First-principles data

formula  case  method  remark  average tail tilt angle from the surface normal [deg]
bare rutile TiO2(110)  ordered monolayer of the thiol C11H22S (R-SH → RS* + H*, R = undec-10-enyl, H* on a surface anion), molecules packed at 5.23 per nm², 2 to a cell  rev-vdW-DF2  this kind of calculation missed its lab check; sensitive to the slab's thickness; such tilts were far too large; not every molecule is bonded to the surface; protons moved, so the layer isn't quite the equation's product  27.5
bare Ta(110)  ordered monolayer of the phosphonic acid C11H25O3P (R-PO(OH)2 → RPO3H* + ½ H2, R = undecyl), 5.21 molecules per nm², 2 per cell  rev-vdW-DF2  this kind of calculation missed its lab check; such tilts were far too large  25